Crystal; Symmetry; Case; Method; Remark; Result
baddeleyite-type HfO2; -; tantalum substituting for hafnium, net spin moment: 0 μB for charge +1, 1 μB for charge 0; DD-r2SCAN + one-dimensional multiphonon theory with HSE06 coupling; "near or past the s-wave limit, so it only shows fast capture; such values missed their lab check badly, and real capture can be far faster"; direct NMP electron capture cross section, 300 K, charge state +1 1e-14 cm²
beta-Si3N4; -; selenium substituting for nitrogen, N site with 3 Si ligands, mean bond length 1.73 Å, net spin moment 1 μB when the charge is 0 and 0 μB when it is -1; r2SCAN + one-dimensional multiphonon theory with HSE06 coupling; "one charge is never the lowest (negative U); from an extrapolated curve; other routes probably dominate; such values missed their lab check badly, and real capture can be far faster"; direct MPE hole capture cross section at 300 K (initial charge -1) 2.4e-19 cm²
4H-SiC; -; interstitial carbon, total spin moment of 2 μB in the 0 charge state and 1 μB in the -1 charge state, with a metastable structure in the -1 charge state; HSE06 + one-dimensional multiphonon theory; "the spin is unsure; such values missed their lab check badly, and real capture can be far faster"; "direct NMP electron capture cross section, 300 K, charge state 0 2.4e-15 cm²; direct NMP electron capture cross section, 150 K, charge state 0 3.5e-15 cm²; direct NMP electron capture cross section, 450 K, charge state 0 1.9e-15 cm²; nonradiative electron capture coefficient at 300 K, direct multiphonon emission, for a center initially in charge state 0 4.8e-08 cm³/s; apparent activation energy for thermally activated electron capture, from σn(T) near 300 K, capture at charge 0 -0.01 eV"
GaN; -; copper substituting for gallium, net spin moment: 1 μB for charge -1, 0 μB for charge -2; HISS + one-dimensional multiphonon theory with HSE06 coupling; "other routes probably dominate; such values missed their lab check badly, and real capture can be far faster"; direct NMP electron capture cross section, 300 K, charge state -1 2.7e-19 cm²
InGaZnO4; P2/m; Si on Ga's site next to a vacancy of O, with its cations ordered, on the O site with 1 Ga + 3 In neighbours at a mean 2.15 Å, net spin 1 μB at charge +2 and 0 μB at charge +1, in a metastable form at charge +1; HISS + one-dimensional multiphonon theory with HSE06 coupling; "one charge is never the lowest (negative U); the pair isn't bound at some charges; near or past the s-wave limit, so it only shows fast capture; such values missed their lab check badly, and real capture can be far faster"; direct NMP electron capture cross section, 300 K, charge state +2 9.3e-12 cm²
zircon-type HfSiO4; -; hydrogen interstitial defect, net spin moment: 0 μB for charge +1, 1 μB for charge 0; HISS + one-dimensional multiphonon theory with HSE06 coupling; "one charge is never the lowest (negative U); the carrier changes its orbital on the way; one vibration describes it poorly; from an extrapolated curve; other routes probably dominate; such values missed their lab check badly, and real capture can be far faster"; direct NMP electron capture cross section, 300 K, charge state +1 7.2e-22 cm²
monoclinic ZrO2; P2_1/c; silicon substituting for zirconium, total spin moment of 0 μB in the 0 charge state and 1 μB in the -1 charge state, with a metastable structure in the -1 charge state; HSE06 + one-dimensional multiphonon theory; "from an extrapolated curve; near or past the s-wave limit, so it only shows fast capture; such values missed their lab check badly, and real capture can be far faster"; "direct NMP electron capture cross section, 300 K, charge state 0 1.6e-15 cm²; direct NMP electron capture cross section, 150 K, charge state 0 5.8e-16 cm²; direct NMP electron capture cross section, 450 K, charge state 0 3e-15 cm²; nonradiative electron capture coefficient at 300 K, direct multiphonon emission, for a center initially in charge state 0 1.1e-08 cm³/s; apparent activation energy for thermally activated electron capture, from σn(T) near 300 K, capture at charge 0 0.04 eV"
α-Al2O3; R-3c; interstitial O, net spin 2 μB at charge +2 and 1 μB at charge +1; HSE06 + one-dimensional multiphonon theory; "the same atoms are lower as another defect; the spin is unsure; such values missed their lab check badly, and real capture can be far faster"; "direct MPE hole capture cross section at 300 K (initial charge +1) 1.8e-22 cm²; direct MPE hole capture cross section at 450 K (initial charge +1) 4.5e-21 cm²; Cp (300 K, direct multiphonon capture, defect charge q = +1 before capture) 1.5e-15 cm³/s; thermal activation energy of σp near 300 K, hole capture by the defect in charge state +1 0.22 eV"
β-Ga2O3; C2/m; C on O's site, on the O site with 3 Ga neighbours at a mean 1.87 Å, net spin 1 μB at charge +1 and 0 μB at charge 0; DD-r2SCAN + one-dimensional multiphonon theory with HSE06 coupling; "one charge is never the lowest (negative U); other routes probably dominate; such values missed their lab check badly, and real capture can be far faster"; direct NMP electron capture cross section, 300 K, charge state +1 2e-18 cm²
CuAu-type InGaAs2; -; arsenic-on-indium antisite defect, net spin moment: 0 μB for charge +2, 1 μB for charge +1; DD-r2SCAN + one-dimensional multiphonon theory with HSE06 coupling; such values missed their lab check badly, and real capture can be far faster; direct NMP electron capture cross section, 300 K, charge state +2 1.8e-13 cm²
cubic In2O3; -; indium monovacancy, In site with 6 O ligands, mean bond length 2.19 Å, net spin moment 1 μB when the charge is 0 and 0 μB when it is -1; HSE06 + one-dimensional multiphonon theory; "one charge is never the lowest (negative U); a lower electronic state was found; other routes probably dominate; such values missed their lab check badly, and real capture can be far faster"; "direct NMP electron capture cross section, 300 K, charge state 0 1.3e-22 cm²; direct NMP electron capture cross section, 150 K, charge state 0 4.1e-24 cm²; direct NMP electron capture cross section, 450 K, charge state 0 5.6e-22 cm²; nonradiative electron capture coefficient at 300 K, direct multiphonon emission, for a center initially in charge state 0 3.2e-15 cm³/s; apparent activation energy for thermally activated electron capture, from σn(T) near 300 K, capture at charge 0 0.11 eV"
α-quartz SiO2; P3221; B on Si's site next to a vacancy of O, net spin 0 μB at charge +1 and 1 μB at charge 0, in a metastable form at charge 0; DD-r2SCAN + one-dimensional multiphonon theory with HSE06 coupling; "one vibration describes it poorly; from an extrapolated curve; near or past the s-wave limit, so it only shows fast capture; such values missed their lab check badly, and real capture can be far faster"; direct NMP electron capture cross section, 300 K, charge state +1 3.4e-13 cm²
cubic Y2O3; Ia-3; vacancy of O, net spin 0 μB at charge +2 and 1 μB at charge +1; HISS + one-dimensional multiphonon theory with HSE06 coupling; "other routes probably dominate; such values missed their lab check badly, and real capture can be far faster"; direct NMP electron capture cross section, 300 K, charge state +2 1.6e-19 cm²
Si; -; zinc at a substitutional site next to an iron interstitial defect, net spin moment: 4 μB for charge 0, 3 μB for charge -1; r2SCAN + one-dimensional multiphonon theory with HSE06 coupling; "from an extrapolated curve; other routes probably dominate; such values missed their lab check badly, and real capture can be far faster"; "direct NMP electron capture cross section, 300 K, charge state 0 1.6e-16 cm²; direct MPE hole capture cross section at 300 K (initial charge -1) 2.2e-24 cm²"
ZnO; -; rhodium substituting for zinc, net spin moment: 1 μB for charge +2, 2 μB for charge +1; HSE06 + one-dimensional multiphonon theory; "other routes probably dominate; such values missed their lab check badly, and real capture can be far faster"; "direct NMP electron capture cross section, 300 K, charge state +2 1.2e-15 cm²; direct NMP electron capture cross section, 150 K, charge state +2 8.5e-16 cm²; direct NMP electron capture cross section, 450 K, charge state +2 1.7e-15 cm²; nonradiative electron capture coefficient at 300 K, direct multiphonon emission, for a center initially in charge state +2 2.7e-08 cm³/s; apparent activation energy for thermally activated electron capture, from σn(T) near 300 K, capture at charge +2 0.02 eV"
zinc-blende SiGe; F-43m; yttrium substituting for silicon, alloy with ordered site occupancy, spin-only moment 1 μ_B at charge state 0, 0 μ_B at charge state -1; DD-r2SCAN + one-dimensional multiphonon theory with HSE06 coupling; "from an extrapolated curve; near or past the s-wave limit, so it only shows fast capture; such values missed their lab check badly, and real capture can be far faster"; direct MPE hole capture cross section at 300 K (initial charge -1) 8.4e-15 cm²